Computed values

NW (P3m1), ε_biaxial = +1%, strain plane (0001) / PBE / N(E) within ~0.4 eV of EF: 0.504 states/eV per atom
NbWSi4 (P21/m) / LDA (VWN) / N(E) within ~0.4 eV of EF: 0.260 states/eV per atom